First-principles data

GGA-PBEsol run on tetragonal Fr2RhF5 (space group P4/mmm), -3% biaxial strain in the (001) plane, other dimensions held finished: N(E) within ~0.2 eV of EF = 0.788 states/eV per atom, spin polarisation in the vicinity of the Fermi level = -19.38 %, largest single-site spin moment (m_max) = 0.120 μ_B, E_strained − E_unstrained = 5.937 meV/atom, avg. in-plane stress (+ = tension) = -1.514 GPa
DFT-LDA run on tetragonal NiCo2Si3 (space group P4/mmm), on the lattice of RuCo2Si3 finished: N(E) within ~0.2 eV of EF = 0.664 states/eV per atom
r2SCAN+rVV10 run on hexagonal Au3InSb (space group P-6m2) finished: N(E) within ~0.2 eV of EF = 0.485 states/eV per atom
HSE run on hexagonal NbRuAl (space group P-6m2) finished: N(E) within ~0.2 eV of EF = 0.622 states/eV per atom, Fermi-surface average of vF = 5.307 10⁵ m/s, second-order elastic constant C11 = 320.7 GPa, second-order elastic constant C12 = 222.0 GPa, second-order elastic constant C13 = 115.3 GPa, second-order elastic constant C33 = 324.1 GPa
optB88-vdW run on LuGa2Ge2 (space group I4/mmm) finished: N(E) within ~0.2 eV of EF = 0.406 states/eV per atom
HISS run on tetragonal Mo8Pd (space group I4/mmm) finished: N(E) within ~0.2 eV of EF = 0.636 states/eV per atom
r2SCAN+rVV10 run on Fe5S4 (space group I4/m) finished: N(E) within ~0.2 eV of EF = 0.583 states/eV per atom, spin polarisation in the vicinity of the Fermi level = -18.22 %, largest single-site spin moment (m_max) = 3.247 μ_B
DFT-LDA run on Pt2Mo-type MoNi2, -4.5% biaxial strain in the (001) plane finished: N(E) within ~0.2 eV of EF = 0.641 states/eV per atom, Fermi-surface average of vF = 4.094 10⁵ m/s
optPBE-vdW run on trigonal Ti3Se4Te2 (space group P3m1), on the lattice of Hf3Se4Te2 (remark: doubtful: the average over energy may be far from the value at the Fermi level itself, and can even change the other way) finished: N(E) within ~0.2 eV of EF = 0.460 states/eV per atom
GGA-PBEsol run on hexagonal SrIn5 (space group P6/mmm) finished: N(E) within ~0.2 eV of EF = 0.485 states/eV per atom
MS1 run on cubic MnFeSn2 (space group Fm-3m) finished: N(E) within ~0.2 eV of EF = 0.664 states/eV per atom, Fermi-surface average of vF = 5.992 10⁵ m/s, spin polarisation in the vicinity of the Fermi level = -41.73 %, largest single-site spin moment (m_max) = 3.896 μ_B
DFT-LDA run on tetragonal FeSi2, +1% uniaxial strain along [001] finished: N(E) within ~0.2 eV of EF = 0.388 states/eV per atom, Fermi-surface average of vF = 2.560 10⁵ m/s, E_strained − E_unstrained = 1.654 meV/atom, σ_uniaxial (tensile > 0) = 4.400 GPa
GGA-PBEsol run on orthorhombic AgSn2Te3 (space group Immm), +3% uniaxial strain along [010], other dimensions held finished: N(E) within ~0.2 eV of EF = 0.391 states/eV per atom, E_strained − E_unstrained = 8.158 meV/atom, σ_uniaxial (tensile > 0) = 2.894 GPa
mBEEF run on VTa2NbC4 (space group P4/mmm) finished: N(E) within ~0.2 eV of EF = 0.423 states/eV per atom
GAM run on Mo3Al5 (space group Cmmm) finished: N(E) within ~0.2 eV of EF = 0.698 states/eV per atom, modulus of rigidity (Hill average) = 86.19 GPa, Hill-averaged Young's modulus = 221.2 GPa, Poisson's ratio (Voigt–Reuss–Hill average) = 0.283, polycrystalline longitudinal elastic wave velocity vl = 6.956 km/s, S-wave velocity of the polycrystalline material = 3.828 km/s
GGA-PBEsol run on cubic VPd3 (space group Pm-3m), +1.5% uniaxial strain along [111] (remark: not the ground state) finished: N(E) within ~0.2 eV of EF = 1.153 states/eV per atom, Fermi-surface average of vF = 2.197 10⁵ m/s, spin polarisation in the vicinity of the Fermi level = 89.66 %, largest single-site spin moment (m_max) = 1.324 μ_B, E_strained − E_unstrained = 3.074 meV/atom, σ_uniaxial (tensile > 0) = 4.565 GPa
HSE run on hexagonal TaGe2 (space group P6_222) finished: N(E) within ~0.2 eV of EF = 0.320 states/eV per atom
DFT-LDA run on Mg2In (space group Immm) finished: N(E) within ~0.2 eV of EF = 0.347 states/eV per atom, Fermi-surface average of vF = 11.07 10⁵ m/s
r²SCAN run on tetragonal Rh2CuAl (space group P4/mmm) finished: N(E) within ~0.2 eV of EF = 0.951 states/eV per atom, Fermi-surface average of vF = 2.877 10⁵ m/s, orientationally averaged unscreened plasma frequency = 4.873 eV, intraband plasma frequency ωp (E ∥ ab) = 4.651 eV, c-axis Drude plasma frequency = 5.290 eV, bulk resistivity × MFP, directional mean = 8.095 10⁻¹⁶ Ω m²
N12 run on orthorhombic PtSbTe (space group Pmn2_1) finished: N(E) within ~0.2 eV of EF = 0.511 states/eV per atom
HSE run on η-Ti3N2 (space group R-3m) finished: N(E) within ~0.2 eV of EF = 0.460 states/eV per atom
r²SCAN run on orthorhombic HfTaAl2 (space group Cmmm) finished: N(E) within ~0.2 eV of EF = 0.520 states/eV per atom, Fermi-surface average of vF = 5.422 10⁵ m/s, modulus of rigidity (Hill average) = 76.49 GPa, Hill-averaged Young's modulus = 194.5 GPa, Poisson's ratio (Voigt–Reuss–Hill average) = 0.271, polycrystalline longitudinal elastic wave velocity vl = 4.980 km/s
r²SCAN run on hexagonal PtAu (space group P6_3/mmc) finished: N(E) within ~0.2 eV of EF = 0.510 states/eV per atom, Fermi-surface average of vF = 7.300 10⁵ m/s, orientationally averaged unscreened plasma frequency = 6.917 eV, intraband plasma frequency ωp (E ∥ ab) = 7.347 eV, c-axis Drude plasma frequency = 5.965 eV, bulk resistivity × MFP, directional mean = 8.499 10⁻¹⁶ Ω m²
WC run on rhombohedral CaZrP2 (space group R-3m) finished: N(E) within ~0.2 eV of EF = 0.158 states/eV per atom, Fermi-surface average of vF = 5.679 10⁵ m/s
GGA-PBEsol run on kappa-Co3AlC (space group Pm-3m) finished: N(E) within ~0.2 eV of EF = 0.520 states/eV per atom
AM05 run on tetragonal WTiSi2 (space group P4mm), on the lattice of WMoSi2 finished: N(E) within ~0.2 eV of EF = 0.491 states/eV per atom, Fermi-surface average of vF = 4.867 10⁵ m/s
DFT-LDA run on LaPtGa2Al (space group Imm2) finished: N(E) within ~0.2 eV of EF = 0.475 states/eV per atom
r2SCAN+rVV10 run on FeCo2Rh (space group I-4m2), at 4 GPa finished: N(E) within ~0.2 eV of EF = 0.708 states/eV per atom, Fermi-surface average of vF = 3.915 10⁵ m/s, spin polarisation in the vicinity of the Fermi level = -58.44 %, largest single-site spin moment (m_max) = 3.034 μ_B
HSE run on Nb4GaSiN2 (space group P-6m2) finished: N(E) within ~0.2 eV of EF = 0.362 states/eV per atom
HSE run on Mn2B (space group I4/mcm), at 8 GPa finished: N(E) within ~0.2 eV of EF = 0.446 states/eV per atom
SG4 run on orthorhombic AgAl3 (space group Pmmm) finished: N(E) within ~0.2 eV of EF = 0.325 states/eV per atom, orientationally averaged unscreened plasma frequency = 9.378 eV, bulk resistivity × MFP, directional mean = 7.509 10⁻¹⁶ Ω m²
GGA-PBEsol run on ScPt6Al (space group P4/mmm) finished: N(E) within ~0.2 eV of EF = 0.629 states/eV per atom, modulus of rigidity (Hill average) = 98.31 GPa, Hill-averaged Young's modulus = 259.5 GPa, second-order elastic constant C11 = 332.0 GPa, second-order elastic constant C12 = 192.3 GPa, second-order elastic constant C13 = 193.6 GPa